With PBEsol, we obtain for the band of the symmetric Si-C stretch of CH3 bonded to Si (one mode per cell) at the reacting site after the step SiMe3(NMe2) → SiMe3* + NMe2* on bare Cu(100) (1.0 nm² cell) (remark: not checked against measurements; the product may have lower forms) an out-of-plane IR intensity per cell of 5.0 km/mol.
Calculations on N on O's site next to N on O's site in MgO in Fm-3m (charge +2, spin 1, about D2h symmetry, nucleus: Mg with 4 O at 1.91 to 2.17 Å and 2 N at 2.01 to 2.03 Å, 2.01 Å from the atom with the most spin, mean of 2 alike) with PBEsol on HSE06 geometries yield a CQ(²⁵Mg) of 10.1 MHz and a Voronoi spin population of the atom of 0.038 electrons.
With r2SCAN ΔSCF on r2SCAN+rVV10 geometries, we obtain for a surface Ni atom (bonded to H and 9 Ni, and to C of the adsorbate; level with the adsorbate-free surface's top heavy atom; one of 2 alike) beside the adsorbed product of the step ZnEt2 → ZnEt* + Et* on bare Ni(111) surface (adsorbed at an areal density of 1.20/nm²) (remark: its lab check passed, but had no case like this; the product may have lower forms; about the mean of a spin-split line) a Ni 2p3/2 binding energy shift relative to the substrate peak of -0.15 eV, an initial-state Ni 2p3/2 chemical shift referenced to the substrate signal of -0.17 eV and a core-hole screening contribution to the Ni 2p3/2 BE shift relative to the substrate signal of 0.02 eV.
Calculations on Rh in an interstitial position (Rh_i) in monoclinic hafnium oxide (charge +2, spin 1/2, about Ci symmetry, nucleus: O with 4 Hf at 2.18 to 2.28 Å, 2.61 Å from the atom with the most spin, mean of 2 alike) with DD-PBE0 on HSE06 geometries (remark: the sign means little, as η is near 1) yield an eQV_zz/h at the ¹⁷O nucleus of -1.74 MHz.
Calculations on a Ga atom (with a share of the trapped electrons; neighbours O at 1.89, 1.89 and 1.93 Å; nearest metal Ga at 2.54 Å; 4.1 Å from the defect) at interstitial H (charge -1; as a hydroxyl; nearest metals Ga at 2.4 Å, Ga at 2.5 Å, Ga at 2.7 Å, Ga at 2.7 Å and Ga at 2.8 Å) in amorphous Ga2O3 (a-Ga2O3) with r²SCAN (remark: such values missed their lab check; a learned potential made the glass; metals trap two of the electrons) yield a C_Q(⁷¹Ga) of -23.8 MHz and a quadrupolar asymmetry of 0.48.
With HSE06 ΔSCF on r2SCAN+rVV10 geometries, we obtain for an O atom (in HO2; bonded to O, and to Si of the surface) of reacted O3 (split into OH (with H from the slab, on Si) and HO2 (with H from the slab, on Si)) on α-cristobalite SiO2(101), 4.9 Si-H nm⁻² (adsorbed at an areal density of 0.61/nm²) (remark: its lab check passed, but had no case like this; other products may be lower; less sure, as electrons probably drifted into a level that the hole pulls down) an O 1s binding energy (referenced to the vacuum level of the adsorbate-free surface, calibrated to one measured line) of 538.86 eV and an O 1s binding energy shift relative to the substrate peak of 1.23 eV.
With RPBE//rev-vdW-DF2, we obtain for CH adsorbed on Al/Cu-terminated θ-CuAl2(101) (remark: the same calculation in rev-vdW-DF2 missed its lab check) a reaction energy of formation from gaseous CH4 and gaseous H2 of 2.06 eV.
With r²SCAN, we obtain for an O atom (bonded to 2 Ga and 1 Zn; to 2 Ga without the defect; 3.13 Å from the defect) at interstitial H (charge -1; as H on metal; nearest metals Zn at 1.7 Å, Ga at 1.7 Å, Ga at 3.2 Å, Ga at 3.3 Å and Ga at 3.4 Å) in Ga-Zn-O in the amorphous phase (Ga:Zn at. ratio 2:1) (remark: not checked against measurements; a learned potential made the glass; usually not the lowest form at this charge; includes a lasting rearrangement of the glass; without the cell's charged background, about 0.2 eV higher per unit of positive charge; with the core hole its sign may differ) an initial-state O 1s core-level shift (CLS) from the mean O binding energy in the defect-free film of 0.04 eV and a defect-induced initial-state shift in the O 1s binding energy of the same atom of 0.70 eV.
With r2SCAN ΔSCF on r2SCAN+rVV10 geometries, we obtain for an F atom (bonded to C; one of 6 alike) of intact adsorbed hexafluoroacetylacetone (enol) on bare Pd(111) surface (adsorbed at an areal density of 0.95/nm²) (remark: its lab check passed, but had no case like this) a BE(F 1s) relative to the Fermi edge with single-line experimental calibration of 687.07 eV.
Calculations on the loss of one H atom from adsorbed Ir(CH2CHCH2)(CO)3 to the Ir(111) surface, leaving Ir(CH2CHCH)(CO)3* and H*, at a NH precoverage of 5.6 per nm² (surface cell area 1.61 nm²) with harmonic transition-state theory on RPBE//rev-vdW-DF2 (remark: a bond is so stretched that an adsorbate may be little more than its pieces; a ligand is bound by another atom than usual; the layer rearranges into a higher form than its reference, and a lower one may exist; an adsorbed state may be short-lived; the layer has a lower arrangement that the search missed; the barrier may be far too high, as the path may not begin at the reactant's lowest pose; the search may have missed a lower arrangement of the layer; may be too fast, as any rise to the separated fragments isn't counted) yield a log10 of the rate constant of the forward reaction in s⁻¹ at 200 °C of 4.3, a log10 of the rate constant of the forward reaction in s⁻¹ at 300 °C of 5.9 and a log10 of the rate constant of the forward reaction in s⁻¹ at 400 °C of 7.0.
Calculations on a complex of a B vacancy and a C substitutional on B (V_B–C_B) in cubic boron nitride (charge 0, spin 1, about Cs symmetry, nucleus: N with 3 B at 1.51 to 1.52 Å, with the most spin) with r2SCAN on HSE06 geometries yield a CQ(¹⁴N) of 1.39 MHz and a Voronoi spin population of the atom of 0.522 electrons.
With LDA, we obtain for cation–anion codoped Pca2₁ ZrO2 (Al on 6.25% of cation sites, H on 3.12% of anion sites) (0 GPa, Zr30Al2O62H2 quasirandom supercell, single configuration) (remark: not checked against measurements) a ⟨ε∞⟩ of 5.44.